{"compound": "Ge6SiC", "space_group": "P3m1, trigonal", "system": "biaxially strained by -1.5% in the (0001) plane", "method": "PBEsol", "density of states within about 0.2 eV of the Fermi level [states/eV per atom]": 0.091, "energy relative to the unstrained cell [meV/atom]": 5.272, "mean in-plane stress, positive in tension [GPa]": -2.942}
{"compound": "TaRhRuCu", "space_group": "F-43m, cubic", "method": "r2SCAN", "formation energy [eV per atom]": -0.31}